First-principles data

YCuSnSeS2 (space group Cc)
functional: optB88-vdW
remark: doubtful: it includes the strain energy of another functional's geometry
energy of mixing from YCuSnS3 and YCuSnSe3 in the Ama2 structure: -2.405 meV/atom